Calculated properties

- Ga3As2Sb (I-4m2), (100) surface, 6.2 Å film: HSE06 ionization energy 5.0 eV